Computed values

Q: What does GGA-PBE give for rock-salt PbSe(110) surface (Fm-3m, #225) (film thickness 13.1 Å)?
A: The electron affinity is 3.82 eV.
As measured, PbSe (Fm-3m) has an electron affinity of 4.2 eV.

Q: What does PBE+D3 give for trigonal Ge1 Mg1 N2(11-20) surface (P3m1, #156) (film thickness 6.4 Å)?
A: The electron affinity is 3.89 eV.

Q: What does GGA-PBEsol give for the (110) surface of rock-salt AgCl (Fm-3m) (21.2 Å film)?
A: The electron affinity is 4.68 eV.
In the lab, AgCl (Fm-3m) shows an electron affinity of 3 eV.

Q: What does HSE06@PBE give for a sheet of WSSe (P-3m1) (1 layer) (remark: doubtful)?
A: The electron affinity is 2.90 eV.